First-principles data

formula	case	theory	remark	result
amorphous indium zinc oxide with an atomic In:Zn ratio of 1:1	Zn atom (neighbours O at 1.87, 1.91 and 2.00 Å; H at 1.63 Å; nearest metal Zn at 2.85 Å; 1.63 Å from the defect) at interstitial H (charge 0; as H on metal; nearest metals Zn at 1.6 Å, Zn at 1.9 Å, In at 2.4 Å, Zn at 3.1 Å and Zn at 3.2 Å)	r²SCAN	a learned potential made the glass; the structure isn't a minimum in HSE06; this form is never the stable one in HSE06	local s spin magnetization inside the PAW sphere -0.007 electrons; p contribution to the atom's net spin in its projector augmented-wave (PAW) sphere 0.022 electrons; net spin of d character in the atom's projector augmented-wave sphere 0.068 electrons
a-InGaZnO₄ cooled at a rate of 270 × 10¹² K/s	O atom (neighbours Ga at 1.79 Å (which has 4 O), Zn at 1.91 Å (4 O), Zn at 1.92 Å (4 O); 2.41 Å from the defect) at interstitial H (charge 0; as H on metal; nearest metals Zn at 1.8 Å, Zn at 2.0 Å, In at 2.3 Å, Ga at 2.7 Å and Ga at 3.1 Å)	r²SCAN	a learned potential made the glass; this form is never the stable one in HSE06	local s spin magnetization inside the PAW sphere 0.004 electrons; p contribution to the atom's net spin in its projector augmented-wave (PAW) sphere 0.077 electrons
amorphous gallium zinc oxide with an atomic Ga:Zn ratio of 2:1	O atom (neighbours Ga at 1.89 Å (which has 4 O), Ga at 1.90 Å (3 O), Ga at 2.05 Å (6 O), Ga at 2.34 Å (5 O); 3.51 Å from the defect) at an O vacancy holding one H (charge 0; as H on metal; the missing O was bonded to 3 Ga; nearest metals Ga at 1.6 Å, Ga at 2.1 Å, Ga at 2.1 Å, Zn at 3.4 Å and Ga at 3.5 Å)	LAK on r2SCAN geometries	a learned potential made the glass; this form is never the stable one in HSE06	local s spin magnetization inside the PAW sphere 0.004 electrons; p contribution to the atom's net spin in its projector augmented-wave (PAW) sphere 0.043 electrons
amorphous mixed oxide of indium, gallium and zinc in the atomic proportions 1:1:2	In atom (neighbours O at 2.14, 2.14, 2.21 and 2.27 Å; nearest metal In at 3.40 Å; 2.09 Å from the defect) with the most spin in its sphere at an O vacancy holding two H (charge +1; as H2; the missing O was bonded to 2 In and 2 Zn; nearest metals In at 2.1 Å, Zn at 2.3 Å, In at 2.6 Å, Zn at 3.0 Å and Ga at 3.4 Å)	r²SCAN	a learned potential made the glass; it may ionize in a larger cell; this form is never the stable one in HSE06	local s spin magnetization inside the PAW sphere 0.169 electrons; p contribution to the atom's net spin in its projector augmented-wave (PAW) sphere 0.074 electrons; net spin of d character in the atom's projector augmented-wave sphere 0.006 electrons
amorphous mixed oxide of indium, gallium and zinc in the atomic proportions 5:1:6	O atom (neighbours Ga at 1.86 Å (which has 3 O), Zn at 1.88 Å (3 O), Zn at 2.01 Å (4 O), In at 2.60 Å (6 O); 2.75 Å from the defect) at an O vacancy (charge +1; the missing O was bonded to 1 In, 1 Ga and 1 Zn; nearest metals Zn at 1.7 Å, Ga at 1.9 Å, In at 2.7 Å, Zn at 3.3 Å and Zn at 3.3 Å)	LAK on r2SCAN geometries	a learned potential made the glass; it may ionize in a larger cell; this form is never the stable one in HSE06	local s spin magnetization inside the PAW sphere 0.004 electrons; p contribution to the atom's net spin in its projector augmented-wave (PAW) sphere 0.053 electrons
amorphous gallium zinc oxide with an atomic Ga:Zn ratio of 1:5	Zn atom (neighbours O at 1.83, 1.90 and 2.03 Å; H at 1.68 Å; nearest metal Zn at 2.71 Å; 1.68 Å from the defect) at interstitial H (charge 0; as H on metal; nearest metals Zn at 1.7 Å, Zn at 1.8 Å, Zn at 3.0 Å, Zn at 3.1 Å and Zn at 3.3 Å)	r²SCAN	a learned potential made the glass; this form is never the stable one in HSE06	local s spin magnetization inside the PAW sphere -0.014 electrons; p contribution to the atom's net spin in its projector augmented-wave (PAW) sphere 0.012 electrons; net spin of d character in the atom's projector augmented-wave sphere 0.091 electrons
amorphous indium zinc oxide with an atomic In:Zn ratio of 1:3	Zn atom (neighbours O at 1.90, 2.06, 2.09 and 2.10 Å; H at 1.72 Å; nearest metal Zn at 2.86 Å; 1.72 Å from the defect) at interstitial H (charge 0; as H on metal; nearest metals Zn at 1.7 Å, Zn at 2.0 Å, Zn at 2.0 Å, Zn at 2.7 Å and Zn at 3.1 Å)	r²SCAN	a learned potential made the glass; the structure isn't a minimum in HSE06; this form is never the stable one in HSE06	local s spin magnetization inside the PAW sphere 0.008 electrons; p contribution to the atom's net spin in its projector augmented-wave (PAW) sphere 0.006 electrons; net spin of d character in the atom's projector augmented-wave sphere 0.062 electrons
amorphous Ga-Zn oxide (Ga:Zn = 5:1)	Ga atom (neighbours O at 1.81, 1.82, 1.87 and 1.89 Å; nearest metal Ga at 3.02 Å; 5.18 Å from the defect) at an O vacancy holding one H (charge 0; as H on metal; the missing O was bonded to 3 Ga; nearest metals Ga at 1.8 Å, Ga at 1.9 Å, Ga at 2.8 Å, Ga at 2.9 Å and Zn at 3.4 Å)	r²SCAN	a learned potential made the glass; the structure isn't a minimum in HSE06; this form is never the stable one in HSE06	local s spin magnetization inside the PAW sphere 0.002 electrons; p contribution to the atom's net spin in its projector augmented-wave (PAW) sphere 0.003 electrons; net spin of d character in the atom's projector augmented-wave sphere 0.002 electrons
amorphous In-Ga-Zn oxide (In:Ga:Zn = 1:3:2)	Ga atom (neighbours O at 1.78, 1.80 and 1.86 Å; nearest metal Ga at 2.97 Å; 1.76 Å from the defect) at an O vacancy (charge +1; the missing O was bonded to 1 In and 3 Ga; nearest metals Ga at 1.6 Å, Ga at 1.8 Å, Ga at 2.3 Å, In at 2.4 Å and Ga at 3.2 Å)	HSE06 on r2SCAN geometries	a learned potential made the glass; this form is never the stable one in HSE06	local s spin magnetization inside the PAW sphere 0.033 electrons; p contribution to the atom's net spin in its projector augmented-wave (PAW) sphere 0.068 electrons; net spin of d character in the atom's projector augmented-wave sphere 0.019 electrons
amorphous gallium zinc oxide with an atomic Ga:Zn ratio of 1:2	H atom (neighbours Ga at 1.65 Å (which has 3 O), Zn at 1.95 Å (3 O), Zn at 2.25 Å (3 O); nearest O at 2.75 and 2.83 Å) at an O vacancy holding one H (charge 0; as H on metal; the missing O was bonded to 1 Ga and 3 Zn; nearest metals Ga at 1.8 Å, Zn at 2.1 Å, Zn at 2.2 Å, Zn at 3.0 Å and Ga at 3.3 Å)	LAK on r2SCAN geometries	a learned potential made the glass; this form is never the stable one in HSE06	local s spin magnetization inside the PAW sphere 0.004 electrons
amorphous mixed oxide of indium, gallium and zinc in the atomic proportions 1:1:4	O atom (neighbours Zn at 1.91 Å (which has 4 O), Zn at 1.96 Å (4 O), In at 2.05 Å (3 O); 3.22 Å from the defect) at an O vacancy (charge +1; the missing O was bonded to 1 In and 2 Zn; nearest metals Zn at 1.8 Å, In at 1.9 Å, Zn at 1.9 Å, Zn at 2.9 Å and In at 3.0 Å)	HSE06 on r2SCAN geometries	a learned potential made the glass; this form is never the stable one in HSE06	local s spin magnetization inside the PAW sphere 0.003 electrons; p contribution to the atom's net spin in its projector augmented-wave (PAW) sphere 0.085 electrons
amorphous mixed oxide of indium, gallium and zinc in the atomic proportions 3:2:1	O atom (neighbours Zn at 1.93 Å (which has 4 O), Zn at 2.00 Å (4 O), In at 2.15 Å (6 O), In at 2.37 Å (6 O); H at 2.27 Å; 2.28 Å from the defect) at interstitial H (charge 0; as H on metal; nearest metals Zn at 1.7 Å, Ga at 2.5 Å, In at 2.8 Å, Ga at 2.9 Å and In at 2.9 Å)	HSE06 on r2SCAN geometries	a learned potential made the glass; this form is never the stable one in HSE06	local s spin magnetization inside the PAW sphere 0.008 electrons; p contribution to the atom's net spin in its projector augmented-wave (PAW) sphere 0.215 electrons
amorphous gallium zinc oxide with an atomic Ga:Zn ratio of 1:1	O atom (neighbours Ga at 1.86 Å (which has 4 O), Ga at 1.88 Å (4 O), Ga at 1.92 Å (3 O); 3.09 Å from the defect) at an O vacancy (charge +1; the missing O was bonded to 2 Ga and 1 Zn; nearest metals Ga at 1.8 Å, Zn at 2.2 Å, Ga at 2.9 Å, Zn at 2.9 Å and Ga at 3.2 Å)	r²SCAN	a learned potential made the glass; this form is never the stable one in HSE06	local s spin magnetization inside the PAW sphere 0.006 electrons; p contribution to the atom's net spin in its projector augmented-wave (PAW) sphere 0.035 electrons
amorphous mixed oxide of indium, gallium and zinc in the atomic proportions 2:1:2	O atom (neighbours Ga at 1.86 Å (which has 4 O), Zn at 2.04 Å (4 O), In at 2.21 Å (5 O), In at 2.61 Å (4 O); 4.44 Å from the defect) at an O vacancy holding one H (charge 0; as H on metal; the missing O was bonded to 1 In, 1 Ga and 1 Zn; nearest metals Ga at 1.8 Å, Zn at 1.9 Å, In at 2.7 Å, Zn at 3.0 Å and Zn at 3.3 Å)	HSE06 on r2SCAN geometries	a learned potential made the glass; it may ionize in a larger cell; this form is never the stable one in HSE06	local s spin magnetization inside the PAW sphere 0.013 electrons; p contribution to the atom's net spin in its projector augmented-wave (PAW) sphere 0.034 electrons
amorphous indium gallium oxide with an atomic In:Ga ratio of 3:1	O atom (neighbours Ga at 1.84 Å (which has 3 O), Ga at 1.91 Å (4 O), In at 2.27 Å (6 O); 2.16 Å from the defect) at an O vacancy (charge +1; the missing O was bonded to 1 In and 2 Ga; nearest metals Ga at 1.7 Å, Ga at 2.2 Å, In at 2.2 Å, In at 3.2 Å and Ga at 3.2 Å)	r²SCAN	a learned potential made the glass; this form is never the stable one in HSE06	local s spin magnetization inside the PAW sphere 0.006 electrons; p contribution to the atom's net spin in its projector augmented-wave (PAW) sphere 0.062 electrons
amorphous mixed oxide of indium, gallium and zinc in the atomic proportions 3:1:2	In atom (neighbours O at 2.09, 2.09, 2.15, 2.19 and 2.26 Å; nearest metal Zn at 2.96 Å; 4.9 Å from the defect) at an O vacancy (charge +1; the missing O was bonded to 2 In, 1 Ga and 1 Zn; nearest metals Ga at 1.8 Å, In at 2.2 Å, In at 2.6 Å, Zn at 2.7 Å and Ga at 3.7 Å)	LAK on r2SCAN geometries	a learned potential made the glass; it may ionize in a larger cell; this form is never the stable one in HSE06	local s spin magnetization inside the PAW sphere 0.002 electrons; p contribution to the atom's net spin in its projector augmented-wave (PAW) sphere 0.001 electrons; net spin of d character in the atom's projector augmented-wave sphere 0.000 electrons